According to r²SCAN+rVV10, CO adsorbed on fluorinated bixbyite In2O3(111), with 3.4 bridging F per nm² (coverage 0.56 per nm², intact) (remark: a bond of the surface opens) has a closest bonding distance of adsorbate O to surface In of 2.29 Å, a closest bonding distance of adsorbate C to surface In of 2.20 Å, a closest bonding distance of adsorbate C to surface O of 1.30 Å and a largest-magnitude change in C-O bond length on adsorption (signed) of 0.117 Å.